Simulation summary

| Crystal | Symmetry | System | Functional | Remark | Result |
|---|---|---|---|---|---|
| SrNiCu2 | R3m, No. 160 | neutral C(i), 32-atom supercell | DFT (PBEsol) | - | electronic DOS in a window of about ±0.4 eV centered on the Fermi energy 0.525 states/eV per atom |
| Mg3La4 | P2/m, No. 10 | neutral V(La) (14-fold site), 28-atom supercell | DFT (PBEsol) | - | electronic DOS in a window of about ±0.4 eV centered on the Fermi energy 1.306 states/eV per atom |
| Ti3Ru4Al | Fmmm, No. 69 | - | HISS | - | electronic DOS in a window of about ±0.4 eV centered on the Fermi energy 0.311 states/eV per atom |
| Zr4N3 | P-1 | Mo substituting for Zr (5-fold site), 1 in 16 | DFT (PBEsol) | - | electronic DOS in a window of about ±0.4 eV centered on the Fermi energy 0.412 states/eV per atom |
| FeCoPt2 | I4/mmm, No. 139 | neutral Co(Fe), 32-atom supercell | DFT (r2SCAN) | - | electronic DOS in a window of about ±0.4 eV centered on the Fermi energy 0.510 states/eV per atom; near-EF spin polarization -44.07 %; total spin magnetic moment of the cell 47.07 μ_B; max. atomic spin moment ms 3.391 μ_B |
| Sr3Ga8 | P-1, No. 2 | neutral V(Sr) (14-fold site), 44-atom supercell | r2SCAN+SOC | - | electronic DOS in a window of about ±0.4 eV centered on the Fermi energy 0.376 states/eV per atom |
| Ti5Te4 | I4/m, No. 87 | - | N12 | - | electronic DOS in a window of about ±0.4 eV centered on the Fermi energy 0.819 states/eV per atom |
| Ba3ScO | Pm-3m, No. 221 | - | LAK | - | electronic DOS in a window of about ±0.4 eV centered on the Fermi energy 1.433 states/eV per atom |
| Mn2Pd3Au6 | C2/m, No. 12 | - | OFR2 | - | electronic DOS in a window of about ±0.4 eV centered on the Fermi energy 0.370 states/eV per atom; near-EF spin polarization -22.36 %; max. atomic spin moment ms 4.033 μ_B |
| ScTe | P6_3/mmc, No. 194 | - | TM | - | electronic DOS in a window of about ±0.4 eV centered on the Fermi energy 0.658 states/eV per atom |
| In2Al2N3P | Pm, No. 6 | neutral V(Al) (next to 3 N and 1 P), 32-atom supercell | hybrid DFT (HSE06) | - | electronic DOS in a window of about ±0.4 eV centered on the Fermi energy 0.193 states/eV per atom |
| Ga6N3P2As | Pm | Cd substituting for Ga (site 4 of 6), 1 in 12 | DFT (r2SCAN) | - | electronic DOS in a window of about ±0.4 eV centered on the Fermi energy 0.077 states/eV per atom |
| PtSTe | Pm, No. 6 | Bi(Te) (site 1 of 4), 1 in every 8 substituted | DFT (LDA) | - | electronic DOS in a window of about ±0.4 eV centered on the Fermi energy 0.304 states/eV per atom |
| Pt4Cu | C2/m, No. 12 | Fe(Cu), 1 in every 6 substituted | BLYP | doubtful: the average over energy may be far from the value at the Fermi level itself, and can even change the other way | electronic DOS in a window of about ±0.4 eV centered on the Fermi energy 1.107 states/eV per atom |
| C15 NbCo2 | - | vanadium atom occupying a Co lattice site, 1 in every 16 substituted | rSCAN | doubtful: the average over energy may be far from the value at the Fermi level itself, and can even change the other way | electronic DOS in a window of about ±0.4 eV centered on the Fermi energy 1.367 states/eV per atom |
| TiTaW2 | P4mm, No. 99 | neutral H(i), 32-atom supercell | DFT (PBEsol) | - | electronic DOS in a window of about ±0.4 eV centered on the Fermi energy 1.018 states/eV per atom |
| TiSe | P-6m2 | I substituting for Se, 1 in 18 | optB88-vdW | - | electronic DOS in a window of about ±0.4 eV centered on the Fermi energy 0.468 states/eV per atom |
| PtPdSi2 | P2_1/m, No. 11 | with -2% equibiaxial strain parallel to (100) in the ordered crystal's frame | optB88-vdW | - | electronic DOS in a window of about ±0.4 eV centered on the Fermi energy 0.245 states/eV per atom |
| Y3InO | P6_3/mmc, No. 194 | Se(O), 1 in every 6 substituted | hybrid DFT (HSE06) | - | electronic DOS in a window of about ±0.4 eV centered on the Fermi energy 0.739 states/eV per atom |
| YZrAs | P4/nmm | - | r2SCAN+rVV10 | - | electronic DOS in a window of about ±0.4 eV centered on the Fermi energy 0.722 states/eV per atom |
| LaRhZn11 | P-1, No. 2 | - | r2SCAN+SOC | - | electronic DOS in a window of about ±0.4 eV centered on the Fermi energy 0.346 states/eV per atom |
| Ta5WCN5 | Pm | - | hybrid DFT (HSE06) | - | electronic DOS in a window of about ±0.4 eV centered on the Fermi energy 0.110 states/eV per atom |
| Ti3ZnO | Cmcm, No. 63 | neutral V(Ti) (site 2 of 2), 30-atom supercell | hybrid DFT (HSE06) | - | electronic DOS in a window of about ±0.4 eV centered on the Fermi energy 0.458 states/eV per atom |
| ZrTi2V3C6 | C2/m, No. 12 | - | DFT (PBEsol) | doubtful: it relaxed to a cell whose proportions differ from the given one's by over 8% | electronic DOS in a window of about ±0.4 eV centered on the Fermi energy 0.400 states/eV per atom |